First-principles data

According to Boltzmann equation in r2SCAN, Ag<sub>3</sub>CsTe<sub>3</sub> (Pm-3n, No. 223) has a mean relative spectral width of the phonon modes at 300 K from Boltzmann transport theory at the r²SCAN level of 24.29 %.